Task: estimate the PET-OMat-S (machine-learned potential) result for Co3NiSi4Ta2 (P-4m2) (remark: without LO-TO splitting).
Answer: highest optical phonon frequency at Γ 539 cm⁻¹

Q: What does HSE give for BaCa5Ir2O12 (P1)?
A: The net spin moment is 0.30 μB/atom.

Task: estimate the r²SCAN result for Hg3Te4Zn (Amm2) (cell parameters taken from CdHg3Te4).
Answer: mean nearest-neighbour (NN) spacing 2.799 Å and average nearest-neighbor distance at the 4-coordinate Zn site 2.750 Å

Q: What does MACE-MPA-0 (machine-learned potential) give for Co3Fe3Pt4 (P3m1)?
A: The minimum optical phonon frequency ω_min at the Γ point (imaginary modes negative) is 18.07 cm⁻¹.

Q: What does revTPSS give for Cs2Cd2SbBi (P4mm)?
A: The DOS within ~0.2 eV of E_F is 0.100 states/eV per atom.

Task: estimate the LDA result for Cd3Mg2Se4Te (Imm2).
Answer: volume per atom 27.6 Å³/atom

Q: What does MACE-MPA-0 (machine-learned potential) give for Al5Pt2Rh (P3m1)?
A: The minimum optical phonon frequency ω_min at the Γ point (imaginary modes negative) is 26.52 cm⁻¹.

Task: estimate the GGA-PBEsol result for IrCo5 (P-62m).
Answer: DOS within ~0.2 eV of E_F 1.218 states/eV per atom, spin polarisation near the Fermi level -8.64 %, maximum local spin moment 1.653 μB, magnetocrystalline anisotropy energy E_MCA (positive favors an easy axis) 1.290 meV atom⁻¹, uniaxial magnetocrystalline anisotropy constant K_u (positive for easy axis) 18.73 MJ/m³ and orbital moment of the most magnetic element 0.094 μB

Task: estimate the r²SCAN result for Pb3Pt4Y2Zn (P-4m2).
Answer: reflectance (589 nm) 57.47 %, n at 589 nm 2.947, extinction coefficient κ (λ = 589 nm) 3.483, n at 193 nm 1.470 and extinction coefficient κ (λ = 193 nm) 1.986

Task: estimate the PBEsol+DMFT result for Cu3Ni4 (I4/mmm) (biaxially strained by -0.75% in the (001) plane).
Answer: largest long-lived d-shell local moment in the paramagnetic state 0.281 μB, largest instantaneous d-shell magnetic moment 1.013 μB and quasiparticle mass enhancement 1/Z 2.092

Q: What does SevenNet-0 (machine-learned potential) give for Hf5Ta2 (C2/m)?
A: The shear modulus (VRH average) is 10.22 GPa, the Hill-averaged Young's modulus is 29.73 GPa, the polycrystalline Poisson's ratio ν (Hill average) is 0.455, the longitudinal wave velocity of the polycrystalline aggregate is 2.957 km s⁻¹, the transverse elastic wave velocity in the polycrystal is 0.847 km s⁻¹ and the Debye temperature from elastic wave velocities is 104.4 K.

Q: What does SevenNet-l3i5 (machine-learned potential) give for Co4Pt3Ni (Immm)?
A: The E_f is -0.13 eV atom⁻¹.